First-principles data

[PBE+D3(BJ)] HfZrS4 (C2/m, no. 12): lattice constant a = 13.07 Å, lattice parameter b = 3.616 Å, lattice parameter c = 6.263 Å
[DFT (PBEsol)] NiTi, (010)-cut slab, roughly 10 angstroms thick: lattice constant a = 2.875 Å, lattice parameter b = 4.759 Å, average nearest-neighbor distance = 2.434 Å, thickness t measured between outermost atomic centres = 7.820 Å
[PBE+D3(BJ)] TaWMo2Se8 (Pmm2, no. 25): lattice constant a = 3.318 Å, lattice parameter b = 12.62 Å, lattice parameter c = 5.754 Å
[DFT (r2SCAN)] CaAu2Cd (Fm-3m, no. 225), silver incorporated on the gold sublattice (AgAu), 1 out of 16: lattice constant a = 6.970 Å, mean dopant–neighbour distance over the 8 closest atoms = 3.046 Å, relative variation of the volume per atom = 0.099 %
[DFT (LDA)] Pb2SnSe3 (C2/m), Ga substituting for Pb (site 2 of 2), 12.5% Ga: lattice constant a = 21.94 Å, lattice parameter b = 4.204 Å, lattice parameter c = 7.227 Å, mean dopant–neighbour distance over the 6 closest atoms = 2.913 Å, relative variation of the volume per atom = -2.472 %
[DFT (PBE)] Hf2Ti3CN4 (R3m, no. 160), zirconium incorporated on the hafnium sublattice (ZrHf) (next to 6 N), x_Zr = 16.7%: lattice constant a = 3.117 Å, lattice parameter c = 37.95 Å, mean dopant–neighbour distance over the 6 closest atoms = 2.262 Å, relative variation of the volume per atom = 0.247 %
[DFT (PBEsol)] CoNiSi2 (Pmn21), Zn substituting for Ni, 12.5% Zn: lattice constant a = 3.189 Å, lattice parameter b = 5.168 Å, lattice parameter c = 5.703 Å, mean dopant–neighbour distance over the 10 closest atoms = 2.516 Å, relative variation of the volume per atom = 1.393 %
[DFT (r2SCAN)] rutile RhO2, fluorine incorporated on the oxygen sublattice (FO), x_F = 6.25%: lattice constant a = 4.506 Å, lattice parameter c = 3.100 Å, mean dopant–neighbour distance over the 3 closest atoms = 2.066 Å, relative variation of the volume per atom = 1.057 %
[DFT (PBEsol)] HfZrAl6 (I4mm, no. 107), scandium incorporated on the hafnium sublattice (ScHf), x_Sc = 20%: lattice constant a = 3.982 Å, lattice parameter c = 17.12 Å, mean dopant–neighbour distance over the 12 closest atoms = 2.883 Å, relative variation of the volume per atom = 0.199 %
[DFT (PBEsol)] WMo3 (Immm): lattice constant a = 3.134 Å, lattice parameter b = 4.441 Å, lattice parameter c = 8.877 Å
[DFT (PBEsol)] Ge3N4 (I-43d): lattice constant a = 6.811 Å
[PBE+D3(BJ)] InGaSSe (P3m1, no. 156), germanium incorporated on the gallium sublattice (GeGa) (next to 1 Ga and 3 S), 1 out of 8: lattice constant a = 3.839 Å, lattice parameter c = 16.04 Å, mean dopant–neighbour distance over the 4 closest atoms = 2.495 Å, relative variation of the volume per atom = 0.819 %